Computed values

Compound; Symmetry; Method; Result
KHgBe2F8 (potassium mercury beryllium fluoride); C2/m; r2SCAN; "hole eff. mass (10° from [10−1]) 7.3 mₑ; hole effective mass along b 7.9 mₑ"
Ba6PtO5 (barium platinum oxide); C2/m; r2SCAN; "hole eff. mass (3° from [10−1]) 0.41 mₑ; hole eff. mass (2° from [101]) 3.5 mₑ; hole effective mass along b 6.2 mₑ"
Ba3SrRe2N6 (barium strontium rhenium nitride); P-3m1; r2SCAN; "ab-plane hole mass 3.3 mₑ; hole effective mass along [001] 0.96 mₑ"
K2PbHgF8; P2/m; r2SCAN; "hole effective mass along b 2.9 mₑ; valence-band hole effective mass at an angle of 2° to a 5.5 mₑ; m_h* (2° from c*) 41 mₑ"
VCl2F; C2/m; r2SCAN+U+rVV10; "m_h* (2° from c*) 8.5 mₑ; hole effective mass along b 11 mₑ; valence-band hole effective mass at an angle of 2° to a 25 mₑ"
CePaMoO6 (cerium protactinium molybdenum oxide); P-31c; r2SCAN+U; "ab-plane hole mass 13 mₑ; hole effective mass along [001] 3.9 mₑ"
Pm4SmN5 (promethium samarium nitride); I4; r2SCAN; "ab-plane hole mass 0.58 mₑ; hole effective mass along [001] 0.47 mₑ"
C14H8Cl2O2; P2/c; r2SCAN+rVV10; "hole effective mass along b 9.8 mₑ; hole eff. mass (a direction) 14 mₑ"
ZnMn3Cr8S16 (zinc manganese chromium sulfide); R3m; r2SCAN; "ab-plane hole mass 0.90 mₑ; hole effective mass along [001] 1.3 mₑ"
Cs3Na2UCl9 (cesium sodium uranium chloride); P-3m1; r2SCAN+U; ab-plane hole mass 20 mₑ
C5H9N2O8Y; C2221; r2SCAN+rVV10; "hole effective mass along [001] 2.9 mₑ; hole effective mass along b 23 mₑ; hole eff. mass (a direction) 24 mₑ"
C11H18O3; P21; r2SCAN+rVV10; "hole effective mass along b 8.4 mₑ; hole eff. mass (a direction) 26 mₑ"
C10H13NO6; P1; r2SCAN+rVV10; "hole eff. mass (3° from [110]) 4.5 mₑ; hole eff. mass (10° from [1−10]) 6.3 mₑ"
RaSr2S3 (radium strontium sulfide); P-3m1; r2SCAN+rVV10; "ab-plane hole mass 1.0 mₑ; hole effective mass along [001] 1.0 mₑ"
Al2Sn2Se5 (aluminum tin selenide); C2/m; r2SCAN+rVV10; "hole eff. mass (a direction) 0.40 mₑ; hole effective mass along b 1.3 mₑ"
Rb2NdErTe4 (rubidium neodymium erbium telluride); P2/m; r2SCAN+rVV10; "hole effective mass along b 0.38 mₑ; hole eff. mass (a direction) 0.38 mₑ; hole effective mass perpendicular to the ab plane 2.4 mₑ"